Computed values

We ran PBEsol on r2SCAN geometries on an O vacancy (4.3 Å into the monoclinic HfO2(010) from the electrode's outer plane; nearest its centre are Hf at 2.1 Å, Hf at 2.2 Å and Hf at 2.2 Å) in a stack of Mo(110)/m-HfO$_2$(010)/Mo(110) stack with 5.6 extra O atoms per nm² (remark: atoms' shifts narrowly missed their lab check; one small model of the interface; a lower structure may be missing) and found that its initial-state Hf 4f BE with the defect minus that without it, for one atom 2.1 Å from the defect center is 0.01 eV, its initial-state Hf 4f BE shift due to the defect for the atom with the 3rd highest of 3 distinct values 2.2 Å from its center is -0.31 eV, its defect-induced Hf 4f XPS binding energy shift in the initial-state approximation for an atom located 2.2 Å from the center of the defect, ranked 2nd of the 3 types there in descending order of value is -0.25 eV, its defect-induced chemical shift of the hafnium 4f binding energy (initial state, one atom, highest value among 3 environments at 2.2 Å from the defect centre) is -0.16 eV, its initial-state ΔBE(O 1s) due to the defect (single atom, lower ΔBE of 2 site types 2.4 Å from defect center) is 0.03 eV and its initial-state O 1s BE shift due to the defect for the atom with the higher of 2 distinct values 2.4 Å from its center is 0.24 eV.
We ran PBEsol on HSE06 geometries on an O vacancy (charge 0; 6.6 Å into the amorphous HfO2 from the interface; nearest its centre are Hf at 1.6 Å, Hf at 2.0 Å and Hf at 2.4 Å) in a stack of HfO$_2$ film on the Si(001) substrate (remark: atoms' shifts narrowly missed their lab check; one small model of the interface) and found that its initial-state Hf 4f BE with the defect minus that without it, for one atom 1.6 Å from the defect center is -0.11 eV, its initial-state Hf 4f BE with the defect minus that without it, for one atom 2.0 Å from the defect center is 0.03 eV, its initial-state Hf 4f BE with the defect minus that without it, for one atom 2.4 Å from the defect center is -0.24 eV, its initial-state O 1s BE with the defect minus that without it, for one atom 2.4 Å from the defect center is 0.44 eV, its initial-state O 1s BE with the defect minus that without it, for one atom 2.5 Å from the defect center is 0.18 eV and its defect-induced O 1s BE shift without final-state effects (mean of 2 atoms 2.8 Å from the defect center) is 0.03 eV.